| Compound | Symmetry | Case | Functional | Remark | Result |
|---|---|---|---|---|---|
| Rb2NbCl6 | Fm-3m | Bi substituting for Nb, 1 in 4 | hybrid DFT (HSE06) | - | substitution energy 0.69 eV |
| Hf3PtSe8 | C2/m | neutral vacancy on the Se sublattice (site 3 of 4), 36-site supercell, all Δμ = 0 relative to the elemental phases | MACE-MPA-0+D3(BJ) (machine-learned potential) | - | formation energy 2.28 eV |
| VPd5Au2 | I4/mmm | (100)-oriented surface, slab thickness = 5.9 Å | DFT (r2SCAN) | doubtful: it includes the strain energy of another functional's geometry | surface energy 1.58 J/m2 |
| HfCu2 | P6/mmm | - | hybrid DFT (HSE06) | doubtful: it includes the strain energy of another functional's geometry | formation energy -0.06 eV/atom |
| FeCo3Ge | Cmcm | (001)-oriented surface, slab thickness = 7.9 Å | DFT (r2SCAN) | - | calculated band gap 0.00 eV |
| Hf3Ru2Ni | P4/mmm | (110)-oriented surface, slab thickness = 4.5 Å | optPBE-vdW | - | work function 4.12 eV |
| MgNi2H3 | Cmce | (110)-oriented surface, slab thickness = 9.9 Å | DFT-PBEsol | - | surface energy 1.17 J/m2 |
| CaAu2In | P63/mmc | Zn substituting for In, 1 in 8 | hybrid DFT (HSE06) | - | substitution energy 0.24 eV |
| KMnCl3 | P21/m | neutral Mn interstitial, 30-atom cell, from the pure elements | r2SCAN+rVV10 | not the ground state; doubtful: it includes the strain energy of another functional's geometry | formation energy 2.62 eV |
| Ag5Al | P-62m | (10-10)-oriented surface, slab thickness = 12.8 Å | DFT (r2SCAN) | - | work function 4.20 eV |
| HfWSi | Pnma | Ir atom occupying a W lattice site, substituted fraction x = 1/8 | DFT (LDA) | doubtful: it includes the strain energy of another functional's geometry | substitution energy -0.23 eV |
| SrSn4 | Cmcm | (110)-oriented surface, slab thickness = 18.3 Å | DFT-PBEsol | - | work function 3.36 eV |